Ba2HgZnO4 (P4/mmm), +2% biaxial strain in the (001) plane, other dimensions held / DFT (PBE) (remark: without LO-TO splitting) / highest phonon wavenumber at q = 0 (without LO–TO splitting) 581 1/cm